{"formula": "orthorhombic LiFeNb2O6", "sg": "Pmm2, No. 25", "case": "under an applied pressure of 8 GPa", "xc": "HSE06", "largest spin moment on one atom [μB]": 3.532}